## YCu$_2$In (P6$_3$/mmc)
r²SCAN results
absorption cross section per unit volume of a small sphere in water from 400 to 700 nm: 17 μm²/μm³
absorption cross section per unit volume of a small sphere in water from 700 to 1350 nm: 9.3 μm²/μm³

## LaCu$_2$As$_2$O$_4$Se$_2$ (C2/m)
r²SCAN results
density of states at the Fermi energy: 0.24 per eV per atom

## Ti$_3$AsN$_2$ (P6$_3$/mmc)
r²SCAN results
partial DOS of Ti 3d states at E$_F$ per eV and Ti atom: 0.95
partial DOS of As 4s states at E$_F$ per eV and As atom: 0.018
partial DOS of As 4p states at E$_F$ per eV and As atom: 0.20
partial DOS of N 2p states at E$_F$ per eV and N atom: 0.19

## NbRu$_2$Au (P4/mmm)
r²SCAN results
bulk modulus: 264 GPa